Computed values

- zinc-blende GaSb, Te-Zn pair ($\mathrm{Te_{Sb}}$–$\mathrm{Zn_{Ga}}$), most stable geometry for each charge state: DFT (r2SCAN) (remark: not checked against measurements) lowest principal value of the force dipole tensor at defect charge q = 0 (positive when it dilates the crystal) 0.2 eV, intermediate eigenvalue of the elastic dipole tensor in charge state 0 (positive for lattice expansion) 0.5 eV, largest principal value of the elastic dipole tensor in charge state 0 (positive for lattice expansion) 0.5 eV